{"compound": "Ag₂GeTeS₂", "space_group": "Imm2, #44", "method": "r²SCAN", "density [g/cm³]": 5.26, "energy above competing phases [meV/atom]": 25, "cohesive energy [eV/atom]": 3.19}
{"compound": "UNiBa₂O₆", "space_group": "Fm-3m, #225", "method": "r2SCAN+U", "formation energy [eV/atom]": -3.03}
{"compound": "ordered MgSe₀.₂S₀.₈", "space_group": "I4/mmm, #139", "method": "HSE06", "calculated least direct gap [eV]": 3.66}
{"compound": "Cu₉Mn₃La₂As₇", "space_group": "P-6, #174", "method": "r²SCAN", "density [g/cm³]": 7.47, "energy above competing phases [meV/atom]": 24, "cohesive energy [eV/atom]": 3.95, "states at Fermi level [per eV per atom]": 0.07}